Simulation summary

r²SCAN run on Si₂Ti in Cmcm, C49 structure, axes a < c < b, shear on (010) along [100], all other stresses relaxed finished: length of the most stretched Ti–Si bond at 17.5% shear strain = 2.957 angstrom